crystal; case; functional; remark; result
thermal ALD of Mo on Mo(111) from MoO2Cl2, then N2H4; doses: 10 Pa for 2 s then 100 Pa for 10 s, with 5 s purges; a mean-field microkinetic model on rev-vdW-DF2 (worse than guessing on published processes); "this model missed its lab check; a real surface may go on oxidising; saturation is unsure, as dense layers rebuild the surface; no growth of Mo, with solid MoN favoured; that may be false, as this functional puts deposition too far uphill"; net Mo growth per cycle (100 °C) 0.00 atoms/nm²
thermal ALD of MoSi2 with MoO2Cl2 precursor followed by Si3H8 co-reactant on MoSi2(10-11) (hexagonal phase, Si termination); doses: 10 Pa for 2 s then 100 Pa for 10 s, with 5 s purges; a mean-field microkinetic model on rev-vdW-DF2 (worse than guessing on published processes); "this model missed its lab check; some by-products' volatility is assumed; saturation is unsure, as dense layers rebuild the surface; no growth of MoSi2, with solid SiO2 favoured; that may be false, as this functional puts deposition too far uphill; not yet steady"; "net Mo growth per cycle (100 °C) 0.014 atoms/nm²; net Si growth per cycle (100 °C) 0.028 atoms/nm²; net Mo growth per cycle (200 °C) 0.00 atoms/nm²; net Si growth per cycle (200 °C) 0.00 atoms/nm²"